First-principles data

At the optB88-vdW//rev-vdW-DF2 level, the reaction BOC(CH3)(CHC(CH3)(O))* → acac* + B* on Ru(0001) (acac: acetylacetonate) (remark: the same calculation in rev-vdW-DF2 missed its lab check) shows an ETS − EIS, with the adsorbed reactant as initial state of 1.25 eV.
At the RPBE//rev-vdW-DF2 level, the reaction N2* → 2 N* on Mo(110) precovered with 7.1 NH per nm² (1.12 nm² cell) (remark: the layer has a lower arrangement that the search missed; the layer rearranges into a higher form than its reference, and a lower one may exist; the search may have missed a lower arrangement of the layer) shows an ETS − EIS, with the adsorbed reactant as initial state of 0.71 eV, an Ea,rev (from separately adsorbed products) of 2.64 eV and a ΔETS relative to the clean surface (gas-phase reference for both) of 0.72 eV.
According to RPBE//rev-vdW-DF2, *SiBrI3 → *SiBrI2 + *I on Mo3Si(110) (Si-terminated) (remark: the barrier may be too low, as DFT didn't follow the whole path; it probably has a faster way to split) has an ETS − EIS, with the adsorbed reactant as initial state of 0.21 eV and a transition-state energy referenced to the vapour-phase reactant of -0.67 eV.
At the rev-vdW-DF2 level, the reaction cyclo[C(CH2CH3)(SiCl)CHCHCHCH]* → (EtCp)* + SiCl* on Ni/Si-terminated NiSi(111) (remark: this method missed its lab check; the surface itself rearranges) shows an ETS − EIS, with the adsorbed reactant as initial state of 0.65 eV.
At the optB88-vdW//rev-vdW-DF2 level, the reaction Al(CH3)Cl* → AlCl* + CH3* on Al-terminated RuAl(100) (remark: the same calculation in rev-vdW-DF2 missed its lab check) shows an ETS − EIS, with the adsorbed reactant as initial state of 0.62 eV.
According to rev-vdW-DF2, the reaction Sc(cyclo[CCHCHCHCH])* → Sc* + cyclo[CCHCHCHCH]* on Al/Sc-terminated Al3Sc(111) precovered with 13.8 Al per nm² (slab area 1.16 × 10⁻¹⁴ cm² per cell) (remark: this method missed its lab check on clean surfaces' barriers; the surface itself rearranges; DFT didn't follow the whole path) has an ETS − EIS, with the adsorbed reactant as initial state of 2.41 eV.
At the RPBE//rev-vdW-DF2 level, Cl loss from adsorbed Mo(NH3)Cl2 to give Mo(NH3)Cl* and Cl* on β-Mo2N(001) with Mo/N termination shows an ETS − EIS, with the adsorbed reactant as initial state of 0.50 eV.
According to RPBE//rev-vdW-DF2, the elementary step MoOI3* → MoI3* + O* on Si-terminated MoSi2(10-11) (hexagonal phase) (remark: the surface itself rearranges; the saddle has no imaginary mode on a rigid slab) has an ETS − EIS, with the adsorbed reactant as initial state of 0.44 eV.